| compound | system | theory | remark | mean bond distance of the stretching bonds [Å] |
|---|---|---|---|---|
| a-SiO$_2$ terminated by OH at an areal density of 4.1 nm⁻² | band of the Si-O stretch of OH bonded to Si (mixed with the motion of the slab's own bonds; the lower in wavenumber of 2 such; one mode per cell) at the reacting site after the step O-H* + O-HfI3* → (O)2HfI2* + HI (earlier: HfI4 binds at O-H and loses I as HI), simulation cell of 1.5 nm² | rev-vdW-DF2 | one small patch, and a learned potential made the glass; the product may have lower forms | 1.636 |